DFT results

F on O's site next to Mg on Al's site in alpha-Al2O3 (R-3c) (charge -1, spin 1/2, about C1 symmetry, nucleus: O with 4 Al at 1.82 to 2.04 Å, 2.04 Å from the atom with the most spin) was studied in PBEsol on HSE06 geometries (remark: this charge is never the stable one), where its isotropic ¹⁷O hyperfine constant A_iso equals -154 MHz, its electron–nuclear dipolar coupling constant T for ¹⁷O (A∥ = A_iso + 2T) equals -8.18 MHz, its ¹⁷O nuclear quadrupole coupling e²Qq/h equals 2.27 MHz and its ∫(ρ↑ − ρ↓) dV over the atom's Voronoi cell equals 0.086 electrons.
Within PBEsol on HSE06 geometries, an Al atom occupying an Y lattice site in cubic Y₂O₃ (charge -1, spin 1/2, on the Y site with 6 O at a mean 2.28 Å, about C1 symmetry, nucleus: O with 1 Al at 1.85 Å and 3 Y at 2.42 to 2.47 Å, 2.47 Å from the atom with the most spin) is found to have an isotropic ¹⁷O hyperfine constant A_iso of -20.5 MHz, an electron–nuclear dipolar coupling constant T for ¹⁷O (A∥ = A_iso + 2T) of -1.62 MHz, a ¹⁷O nuclear quadrupole coupling e²Qq/h of -2.25 MHz and a ∫(ρ↑ − ρ↓) dV over the atom's Voronoi cell of 0.037 electrons.
A defect pair of a Mg atom occupying a Hf lattice site and a Nb atom occupying a Hf lattice site in baddeleyite-type HfO₂ (charge -2, spin 1/2, about C1 symmetry, nucleus: O with 3 Hf at 2.15 to 2.25 Å and 1 Nb at 2.18 Å, 2.18 Å from the atom with the most spin) was studied in HSE06, where its isotropic ¹⁷O hyperfine constant A_iso equals 1.78 MHz, its electron–nuclear dipolar coupling constant T for ¹⁷O (A∥ = A_iso + 2T) equals -3.85 MHz, its ¹⁷O nuclear quadrupole coupling e²Qq/h equals -1.09 MHz, its η equals 0.17, its ∫(ρ↑ − ρ↓) dV over the atom's Voronoi cell equals 0.035 electrons and its integrated p spin density inside the atomic PAW sphere equals 0.008 electrons.
Within PBEsol on HSE06 geometries, Pt on Zr's site in monoclinic ZrO2 (P21/c) (charge +2, spin 1, about C1 symmetry, nucleus: O with 1 Pt at 1.93 Å and 2 Zr at 2.12 to 2.20 Å, 2.66 Å from the atom with the most spin) (remark: a lower, rearranged state exists) is found to have an isotropic ¹⁷O hyperfine constant A_iso of -2.93 MHz, an electron–nuclear dipolar coupling constant T for ¹⁷O (A∥ = A_iso + 2T) of -7.05 MHz, a ¹⁷O nuclear quadrupole coupling e²Qq/h of -6.67 MHz and a ∫(ρ↑ − ρ↓) dV over the atom's Voronoi cell of 0.142 electrons.
Within HSE06, C on O's site next to Y on Zr's site in HfZrO4 (Pc) (polar orthorhombic phase, Hf and Zr in alternate (001) planes, charge 0, spin 1/2, on the O site with 2 Hf and 1 Zr at a mean 2.11 Å, about C1 symmetry, nucleus: O with 2 Zr at 2.03 to 2.11 Å and 1 Hf at 2.24 Å, 2.75 Å from the atom with the most spin) (remark: this charge is never the stable one) is found to have an isotropic ¹⁷O hyperfine constant A_iso of -9.29 MHz, an electron–nuclear dipolar coupling constant T for ¹⁷O (A∥ = A_iso + 2T) of -3.38 MHz, a ¹⁷O nuclear quadrupole coupling e²Qq/h of 1.45 MHz, a η of 0.62, a ∫(ρ↑ − ρ↓) dV over the atom's Voronoi cell of 0.024 electrons and a s-orbital spin population in the atom's PAW sphere of 0.001 electrons.
A Ge atom occupying a Hf lattice site in HfSiO₄ (I4₁/amd, #141) (charge +1, spin 1/2, about C1 symmetry, nucleus: O with 1 Si at 1.64 Å and 2 Hf at 2.15 to 2.24 Å, 2.53 Å from the atom with the most spin) was studied in DD-PBE0 on HSE06 geometries, where its isotropic ¹⁷O hyperfine constant A_iso equals -18.4 MHz, its electron–nuclear dipolar coupling constant T for ¹⁷O (A∥ = A_iso + 2T) equals -18.4 MHz, its ¹⁷O nuclear quadrupole coupling e²Qq/h equals 2.20 MHz and its ∫(ρ↑ − ρ↓) dV over the atom's Voronoi cell equals 0.104 electrons.
An Ir atom occupying a Si lattice site in low quartz (SiO₂) (charge -2, spin 1/2, about C1 symmetry, nucleus: O with 1 Si at 1.58 Å and 1 Ir at 2.03 Å, 2.03 Å from the atom with the most spin) was studied in PBEsol on HSE06 geometries, where its isotropic ¹⁷O hyperfine constant A_iso equals -0.85 MHz, its electron–nuclear dipolar coupling constant T for ¹⁷O (A∥ = A_iso + 2T) equals -5.52 MHz and its ∫(ρ↑ − ρ↓) dV over the atom's Voronoi cell equals 0.040 electrons.
A defect pair of a Na atom occupying a Mg lattice site and a Mg monovacancy in rock-salt MgO (charge 0, spin 3/2, about Cs symmetry, nucleus: O with 5 Mg at 2.04 to 2.08 Å, 3.05 Å from the atom with the most spin, mean of 2 alike) was studied in PBEsol on HSE06 geometries, where its isotropic ¹⁷O hyperfine constant A_iso equals -2.54 MHz, its electron–nuclear dipolar coupling constant T for ¹⁷O (A∥ = A_iso + 2T) equals -5.07 MHz, its ¹⁷O nuclear quadrupole coupling e²Qq/h equals -1.08 MHz and its ∫(ρ↑ − ρ↓) dV over the atom's Voronoi cell equals 0.162 electrons.
A defect pair of an In atom occupying a Ga lattice site and a Zn atom occupying a Ga lattice site in beta-Ga₂O₃ (C2/m, #12) (charge 0, spin 1/2, on the Ga site with 4 O at a mean 1.84 Å and the Ga site with 6 O at a mean 2.00 Å, about Cs symmetry, nucleus: O with 3 Ga at 1.84 to 1.92 Å, 2.78 Å from the atom with the most spin, mean of 2 alike) was studied in r²SCAN on HSE06 geometries (remark: in a test radical the isotropic part was over 25% off the all-electron value), where its isotropic ¹⁷O hyperfine constant A_iso equals -2.17 MHz and its electron–nuclear dipolar coupling constant T for ¹⁷O (A∥ = A_iso + 2T) equals -4.44 MHz.
Within PBEsol on HSE06 geometries, a defect pair of an Ag atom occupying a Zn lattice site and a N atom occupying an O lattice site in wurtzite ZnO (charge +1, spin 1/2, about Cs symmetry, nucleus: O with 4 Zn at 1.94 to 1.98 Å, 4.08 Å from the atom with the most spin, mean of 2 alike) (remark: this charge is never the stable one; the ground state is unsure) is found to have an isotropic ¹⁷O hyperfine constant A_iso of 2.29 MHz, an electron–nuclear dipolar coupling constant T for ¹⁷O (A∥ = A_iso + 2T) of 0.62 MHz, a ¹⁷O nuclear quadrupole coupling e²Qq/h of -0.60 MHz and a ∫(ρ↑ − ρ↓) dV over the atom's Voronoi cell of -0.004 electrons.
A defect pair of a Mg atom occupying a Ti lattice site and an O monovacancy in tetragonal SrTiO₃ (I4/mcm, #140) (charge +1, spin 1/2, on the O site with 4 Sr and 2 Ti at a mean 2.49 Å, about C1 symmetry, nucleus: O with 2 Ti at 1.87 to 2.07 Å and 3 Sr at 2.60 to 3.04 Å, 2.69 Å from the atom with the most spin) was studied in DD-PBE0 on HSE06 geometries (remark: this charge is never the stable one; some of the distortion may be the host's own), where its isotropic ¹⁷O hyperfine constant A_iso equals -1.06 MHz, its electron–nuclear dipolar coupling constant T for ¹⁷O (A∥ = A_iso + 2T) equals -3.25 MHz, its ¹⁷O nuclear quadrupole coupling e²Qq/h equals -1.24 MHz and its ∫(ρ↑ − ρ↓) dV over the atom's Voronoi cell equals 0.016 electrons.
Within r²SCAN on HSE06 geometries, Au on Sn's site in rutile SnO2 (P42/mnm) (charge -1, spin 1, about D2h symmetry, nucleus: O with 2 Sn at 2.02 Å and 1 Au at 2.16 Å, 2.16 Å from the atom with the most spin, mean of 4 alike) (remark: the ground state is unsure; in a test radical the isotropic part was over 25% off the all-electron value) is found to have an isotropic ¹⁷O hyperfine constant A_iso of -50.5 MHz and an electron–nuclear dipolar coupling constant T for ¹⁷O (A∥ = A_iso + 2T) of -12.8 MHz.
A defect pair of a Hf atom occupying a Ge lattice site and a Si atom occupying a Ge lattice site in alpha-quartz GeO₂ (P3₁21, #152) (charge +1, spin 1/2, about C1 symmetry, nucleus: O with 1 Si at 1.60 Å and 1 Ge at 1.76 Å, 2.53 Å from the atom with the most spin) was studied in PBEsol on HSE06 geometries (remark: HSE06, which gave the structure, may spread the hole too far), where its isotropic ¹⁷O hyperfine constant A_iso equals -3.41 MHz, its electron–nuclear dipolar coupling constant T for ¹⁷O (A∥ = A_iso + 2T) equals -19.8 MHz, its ¹⁷O nuclear quadrupole coupling e²Qq/h equals -6.00 MHz and its ∫(ρ↑ − ρ↓) dV over the atom's Voronoi cell equals 0.126 electrons.
A Co atom occupying a Ti lattice site in rutile TiO₂ (P4₂/mnm, #136) (charge 0, spin 1/2, about C1 symmetry, nucleus: O with 1 Co at 1.85 Å and 2 Ti at 1.96 to 2.06 Å, 1.85 Å from the atom with the most spin) was studied in DD-PBE0 on HSE06 geometries (remark: a lower, rearranged state exists), where its isotropic ¹⁷O hyperfine constant A_iso equals -2.73 MHz, its electron–nuclear dipolar coupling constant T for ¹⁷O (A∥ = A_iso + 2T) equals -16.2 MHz, its ¹⁷O nuclear quadrupole coupling e²Qq/h equals -5.58 MHz and its ∫(ρ↑ − ρ↓) dV over the atom's Voronoi cell equals 0.066 electrons.